Simulation summary

| formula | space group | functional | DOS within ~0.2 eV of EF [states/eV per atom] | average band velocity magnitude at EF [10⁵ m/s] |
|---|---|---|---|---|
| Sn2GeGa | Cm | MS2 | 0.417 | 9.513 |